{"formula": "CsCu3O2 (cesium copper oxide)", "sg": "P-3m1", "case": "copper-site manganese, substitution level 1/18", "xc": "HSE06", "substitutional energy [eV]": -0.3}
{"formula": "GeSe2", "sg": "I-42d", "case": "neutral selenium vacancy, Ge-rich limit, 30-atom supercell", "xc": "r²SCAN", "energy of formation [eV]": 1.0}